Computed values

1. cluster of 4 niobium atoms on a silanized, (101)-oriented α-cristobalite SiO₂ substrate with 2.4 trimethylsilyloxy and 2.4 OH groups per square nanometre, lowest total energy among the structures sampled, no cluster-surface reaction: DFT (PBEsol) (remark: the same calculation in r2SCAN+rVV10 missed its lab check; may include a change of the surface itself; an atom lies within the surface; rests on an intact structure that is metastable against reacting with the surface) energy per atom relative to the bulk metal 3.25 eV
2. SiO2 on 4H-SiC(11-20), C atom (bonded to 1 H at 1.10 Å and 3 Si at 1.85 to 1.88 Å; bonded to the added H; 2.2 Å into the 4H-SiC from the interface) at a Si vacancy with added 2 H (charge -2; 2.2 Å into the 4H-SiC from the interface) in a stack: PBEsol ΔSCF on HSE06 geometries (remark: atoms' shifts narrowly missed their lab check; one small model of the interface) core-level C 1s binding-energy shift (relative to the same atom without the defect) -1.14 eV, initial-state part of the C 1s shift (relative to the same atom without the defect) -1.41 eV, final-state (screening) part of the C 1s shift (relative to the same atom without the defect) 0.27 eV
3. Ga-Zn-O in the amorphous phase (Ga:Zn at. ratio 5:1), O atom (bonded to 3 Ga; 3.02 Å from the defect) at interstitial H (charge -1; as a hydroxyl; nearest metals Ga at 2.4 Å, Ga at 2.6 Å, Zn at 2.7 Å, Ga at 3.0 Å and Ga at 3.2 Å): HSE06 on r2SCAN geometries (remark: such values missed their lab check; a learned potential made the glass; metals trap two of the electrons; includes a lasting rearrangement of the glass) quadrupole coupling C_Q of ¹⁷O 3.55 MHz
4. one Cl atom replacing one O atom in amorphous Ga-Zn oxide (Ga:Zn atomic ratio 1:1), at an O site with original bond lengths of 1.83 and 1.88 Å (Ga–O) and 1.99 Å (Zn–O): HISS (remark: a learned potential made the glass; not checked against measurements; one site in one model; one of its charges may have a lower form; includes a lasting rearrangement of the glass) transition level below conduction band (+1/-1) 0.17 eV
5. surface reaction CHCHCHC* + O* ⟶ CCHCHC* + OH* on the Ir(100) slab: harmonic transition-state theory on optB88-vdW//rev-vdW-DF2 (remark: the same calculation in rev-vdW-DF2 missed its lab check on barriers) log10 of the forward rate constant in s⁻¹ (200 °C, per site at unit coverages) 5.7, log10 of the forward rate constant in s⁻¹ (300 °C, per site at unit coverages) 6.9, log10 of the forward rate constant in s⁻¹ (400 °C, per site at unit coverages) 7.8, log10 of the backward rate constant in s⁻¹ (300 °C, per site at unit coverages) 5.1
6. a-HfO₂ carrying 6.7 OH nm⁻², 6.7 nm⁻² of which were then replaced by Cl, recoil ejection of HfCl from the surface, outward-normal kick to the whole HfCl group incl. shared ligands, 3 Hf-O, 3 Hf-Cl and 1 Cl-Hf bonds to the surface, Hf 3.66 Å below the highest atom, 1.19 nm² cell, 0 K, one trajectory, 15.38 eV recoil, departing fragment = kicked atoms plus ligands that stayed on them, minus any that broke away: r2SCAN molecular dynamics (remark: may be off, as the trajectory didn't conserve energy well; a learned potential made the glass) magnetic moment within the departing fragment's atomic spheres (at 15.21 fs) 0.00 μB, magnetic moment within the departing fragment's atomic spheres (at 31.55 fs) 0.00 μB, magnetic moment within the departing fragment's atomic spheres (at 48.88 fs) 0.00 μB, magnetic moment within the departing fragment's atomic spheres (at 71.79 fs) 0.00 μB, magnetic moment within the departing fragment's atomic spheres (at 101.95 fs) 0.00 μB, magnetic moment within the departing fragment's atomic spheres (at 137.74 fs) 0.00 μB
7. H/Si(100)-(2×1) at 1 ML coverage (one H on each dimerized Si), loss peak (mostly the Si-H stretch of SiH bonded to three Si) in the infrared difference spectrum (after less before, reacting groups only, field normal to the surface, 20 cm-1 line width) of the step Si-H* + Hf(OMe)4 → Si-Hf(OMe)3* + MeOH, cell covering 1.2 square nanometres: r2SCAN+rVV10 (remark: not checked against measurements; the product may have lower forms) infrared intensity lost (per cell, as that of one line of the same height) 69 km/mol
8. GaN, nearest-neighbor Mg_Ga–Zn_Ga pair, charge 0, spin 1, about Cs symmetry, nucleus: N with 3 Ga at 1.92 to 1.94 Å and 1 Zn at 2.01 Å, 3.22 Å from the atom with the most spin, mean of 2 alike: DD-PBE0 on HSE06 geometries (remark: probably depends on the cell's size; the sign means little, as η is near 1) quadrupole coupling eQVzz/h of ¹⁴N 0.34 MHz
9. H/Ge(100)-(2×1) with H-Ge-Ge-H dimers, etch step (*Ge)2(*GeH)Ge(OH) + HF(g) → (*Ge)(*GeH)GeF(OH) + *GeH (HF breaking the Ge-Ge back bond), computational cell spanning 1.28 nm² in the surface plane: transition-state theory on r2SCAN+rVV10 (remark: this method missed its lab check on barriers) log10 of the rate of crossing the barrier in s⁻¹ (from the gas at 1 Torr, per free site, 250 °C) -8.0, log10 of the rate of crossing the barrier in s⁻¹ (from the gas at 1 Torr, per free site, 600 °C) -3.8, log10 of the rate constant of crossing the barrier in s⁻¹ (from the adsorbed state, 25 °C) -16.4, log10 of the rate constant of crossing the barrier in s⁻¹ (from the adsorbed state, 250 °C) -4.1, log10 of the rate constant of crossing the barrier in s⁻¹ (from the adsorbed state, 600 °C) 2.5
10. β-Si₃N₄(0001) covered with NH₂ (6.0 nm⁻²) and NH (6.0 nm⁻²), band of the N-H stretch of hydrogen-bonded NH bonded to two Si (one mode per cell) at the reacting site after the step N-H* + HfI4 → N-HfI3* + HI, cell covering 1.5 square nanometres: rev-vdW-DF2 (remark: such values missed their lab check in r2SCAN+rVV10; the product may have lower forms) harmonic wavenumber 2959 cm-1
11. aqueous F⁻ attack on cluster-modeled low-k organosilicate (Si(OH)₃-CH₃) with Si-C bond rupture, no further explicit waters, etchant at 1 mol/L, associative path: PBE0-D3(BJ)/SMD//B3LYP-D4 (remark: this method missed its lab check; B3LYP-D4 and ωB97M-V disagree, so the saddle may be misplaced; with so few waters the barrier may be far off) Gibbs energy barrier at 25 °C (largest rise from the reactants or any minimum reached first) 116.8 kJ/mol, log10 of the Eyring rate per bond in s⁻¹ (25 °C, 1 mol/L of etchant) -7.7
12. substitutional Zn at the Si site 5.0 Å below the Ni/Si-terminated NiSi(010) surface, unit cell with b < a < c: r2SCAN+rVV10 on rescaled rev-vdW-DF2 geometries (remark: the same calculation in rev-vdW-DF2 missed its lab check on pure metals) substitution energy (Zn taken from solid Zn, Si returned to solid Si) 0.70 eV
13. vacancy-compensated 12.5 cation% Al-doped ZrO₂ in the polar Pca21 structure (3.12% of O sites vacant, dopants grouped on neighbouring cation sites), stress: 0, cell: Zr₂₈Al₄O₆₂, polarization reversal path: lowest found without constraints, formula units switched: 32: HSE06 on r2SCAN+rVV10 geometries (remark: not checked against measurements) switching barrier 25.4 meV per formula unit
14. the reaction Co(Cp)* + H* → Co* + CpH* on Co/Si-terminated CoSi2(110): RPBE//rev-vdW-DF2 (remark: this method puts whole depositions too far uphill) reaction energy (each species adsorbed separately) -0.81 eV
15. In-Zn-O in the amorphous phase (In:Zn at. ratio 1:5), O atom (bonded to 1 In and 3 Zn; 3.15 Å from the defect) at interstitial H (charge -1; as H on metal; nearest metals Zn at 1.6 Å, Zn at 1.8 Å, Zn at 2.2 Å, Zn at 3.3 Å and Zn at 3.3 Å): LAK on r2SCAN geometries (remark: such values missed their lab check; a learned potential made the glass; usually not the lowest form at this charge; includes a lasting rearrangement of the glass) quadrupole coupling C_Q of ¹⁷O -1.99 MHz
16. bare W(110), surface W atom (bonded to 10 W, and to O and Si of the adsorbate; 0.1 Å above the adsorbate-free surface's top heavy atom) beside intact adsorbed Si(OEt)4, coverage 0.88 per nm²: r2SCAN ΔSCF on r2SCAN+rVV10 geometries (remark: its lab check passed, but had no case like this; partly dissociated, with a bond stretched by over 18%; at best metastable, as a reacted form is lower) core-level W 4f7/2 binding energy (from the Fermi level, calibrated to one measured line) 31.24 eV, core-level W 4f7/2 binding-energy shift (relative to the substrate's own line) -0.15 eV, initial-state part of the W 4f7/2 shift (relative to the substrate's own line) -0.04 eV, final-state (screening) part of the W 4f7/2 shift (relative to the substrate's own line) -0.11 eV